Computed values

Calculations on a 2D sheet of HfS4V (P2/m, no. 10) (1-layer slab) with r²SCAN+rVV10 (remark: doubtful: it includes the strain energy of another functional's geometry) yield an E_form of -1.36 eV atom⁻¹.